Computed values

compound & symmetry & system & method & result \\
\hline
CaAuAs & P-6m2 & +4.5% uniaxial strain along [1-100] & optB88-vdW & density of states N(E) averaged over approximately EF ± 0.2 eV 0.262 states/eV per atom; mean Fermi speed 4.099 10⁵ m/s; strain energy 8.928 meV per atom; uniaxial stress (tension positive) 2.636 GPa \\
V4Ni & C2/m & - & r2SCAN+rVV10 & density of states N(E) averaged over approximately EF ± 0.2 eV 1.026 states/eV per atom \\
RhPtCu4 & P4/mmm & - & HSE06 hybrid DFT & density of states N(E) averaged over approximately EF ± 0.2 eV 0.459 states/eV per atom \\
MgPd2Cd3 & P6/mmm & on the lattice of MgPd2Zn3 & WC & density of states N(E) averaged over approximately EF ± 0.2 eV 0.334 states/eV per atom \\